PBEsol predicts that CdPbSSe (Pmm2) (remark: without LO-TO splitting) has a top zone-centre optical mode of 234 1/cm.
SevenNet-l3i5+D3(BJ) (machine-learned potential) predicts that Sr3In3Si2TaO14 (P321) (remark: doubtful: the cell is unstable against strain in DFT) has an elastic tensor component C44 of 2.34 GPa, a polycrystalline Poisson's ratio ν (Hill average) of 0.448, an aggregate compressional wave velocity VP of 4.516 km/s, a polycrystalline transverse sound velocity of 1.393 km/s and a θD^el of 193.1 K.
r²SCAN predicts that beta-Ag2Te (-4.5% biaxial strain in the (010) plane, other dimensions held) has an energy relative to the unstrained structure of 51.76 meV/atom and a mean in-plane normal stress in the tension-positive convention of -9.045 GPa.
LDA predicts that ZrOS (P-4m2, No. 115) (at 5 GPa) has a calculated direct band gap of 1.460 eV.
PET-OMAD-S+D3(BJ) (machine-learned potential) gives GeSiO4 (Cmmm) (-2.4% uniaxial strain along [001]) a volume per atom of 8.4 Å³/atom.
PET-OMAD-S (machine-learned potential) gives AuAgCu2 (P4/mmm) a shear modulus (VRH average) of 40.07 GPa, an E_VRH of 109.9 GPa, an elastic tensor component C11 of 193.9 GPa, an elastic tensor component C12 of 106.0 GPa, an elastic tensor component C13 of 133.7 GPa and an elastic tensor component C33 of 154.6 GPa.
PBEsol gives YAlO3 (Imma) (remark: without LO-TO splitting) a top zone-centre optical mode of 760 1/cm.
r2SCAN+rVV10 predicts that GePdNi2Si4 (Pm, No. 6) (on the lattice of PtPdNi2Si4) has a calculated band gap of 0.00 eV.
PBEsol gives a sheet of SnGeTe4 a formation enthalpy of 0.04 eV/atom.
LDA gives a sheet of ScGeBiS4 (remark: doubtful) an electron affinity χ of 5.65 eV.
PBE predicts that CaZrO3 (P4mm, No. 99) has an effective mass of electrons of 0.67 m0.
In experiments on BN (F-43m), the formation enthalpy is -266.1 kJ/mol (cubic (c-BN), 298 K). PET-OMAD-S (machine-learned potential) predicts that c-BN has a formation enthalpy of -1.39 eV/atom.
PBE gives Al3P2As (I-4m2) a formation enthalpy of -0.58 eV/atom.
rev-vdW-DF2 predicts that alpha-SnO (P4/nmm, No. 129) (+2.4% biaxial strain in the (001) plane, other dimensions held) has an energy relative to the unstrained structure of 9.902 meV/atom and a mean in-plane normal stress in the tension-positive convention of 3.782 GPa.
PBEsol gives Ni2SnBi (P-6m2, No. 187) a theoretical density of 10.43 g cm⁻³, a mean nearest-neighbour distance of 2.561 Å, a lattice parameter a of 4.006 Å, a lattice constant c of 5.098 Å and a mean distance between the nickel site and the 8 closest atoms of 2.618 Å.
PBEsol gives Pb2SnS2Se (Imm2, No. 44) (+1.5% biaxial strain in the (001) plane) a d_max from S to its first coordination shell of 3.008 Å and a (001) out-of-plane strain of -1.121 %.